{"formula": "amorphous InGaZnO4", "case": "O vacancy (charge +1; the missing O was bonded to 1 In, 1 Ga and 2 Zn; nearest metals Ga at 1.9 Å, Zn at 2.2 Å, Zn at 2.3 Å, In at 2.4 Å and Zn at 3.3 Å)", "xc": "HSE06 on r2SCAN geometries", "remark": "not checked against measurements; a learned potential made the glass; it may ionize in a larger cell; this form is never the stable one in HSE06", "standard deviation of the full EPR spectrum due to In, Ga and H hyperfine splittings [mT]": 70.8, "standard deviation σ of the entire In, Ga and H hyperfine pattern in ESR after removing the nucleus with the largest contribution [mT]": 23.9, "participation ratio P of the spin distribution (~170-atom cell, whole cell = 1)": 0.039}
{"formula": "OH-terminated amorphous SiO2 (4.1 OH nm⁻²)", "case": "reaction O-[C3H9Si]* + Ir(acac)3 → O-Ir(acac)2* + [C3H9Si]acac (Ir(acac)3 = tris(acetylacetonato)iridium) at a full inhibitor layer of (dimethylamino)trimethylsilane (bound by SiMe3(NMe2) + H* → SiC3H9* + C2H7N; 2.8 per nm²), less one molecule per cell,, surface cell area 1.45 nm², p = 10 Pa", "xc": "transition-state theory on HSE06-D3(BJ)//r2SCAN+rVV10", "remark": "not checked against measurements; a higher saddle may lie on the way; one patch of a glass that a learned potential made; the slab has a lower form; with estimated vibrations", "log10 of the net turnover frequency in s⁻¹ at 150 °C, neglecting competing reactions": -35.0, "log10 of the net turnover frequency in s⁻¹ at 250 °C, neglecting competing reactions": -29.2, "log10 of the net turnover frequency in s⁻¹ at 350 °C, neglecting competing reactions": -25.2}